Computed values

compound	space group	case	functional	local magnetic moment on Mn [μ_B]
copper (Cu)	Fm-3m	solute Mn on the (111) surface, unreconstructed vicinal (557), A-type steps, 12.4 Å terraces, Mn substituting for a surface-layer Cu atom at the step foot, one per 7.6 Å of step length	DFT-PBEsol	3.7